First-principles data

Calculations on the band of the bend of H bonded to Ge and Si (the higher in wavenumber of 2 such; one mode per cell) at the reacting site after the step Cl* + H* → HCl(g) (with both atoms from the first of two neighbouring top atoms that aren't dimerised (SiH-Cl and GeH-H); each site atom also has an outer H) on (001) face of silicon (2×1 structure, rest of the surface covered with H) (2.4 nm² cell) with r2SCAN+rVV10 (remark: the product may have lower forms) yield a share of the named motion in the band of 75 %.
With DFT-r2SCAN, we obtain for Ni-site Co at the (110) twin boundary in NiSi (MnP structure type) (one solute atom per 0.68 nm²) (remark: not checked against measurements; the fracture surfaces are metastable) a Rice-Wang change in the work of separation per solute atom (negative if embrittling) (solute at its most stable site on either fracture surface) of 0.08 eV, a change in the work of separation per area (solute at its most stable site on either fracture surface) of 0.02 J/m² and a free-surface segregation energy from a substitutional site in bulk NiSi (negative if bound) (solute at its most stable site on either fracture surface) of 0.07 eV.